First-principles data

| Crystal | Space group | System | Functional | Bader charge on Li for defect charge state q = +1 [e] |
|---|---|---|---|---|
| ordered Hf0.5Zr0.5O2 | P21 | lithium interstitial, ordered alloy | DFT (r2SCAN) | 0.86 |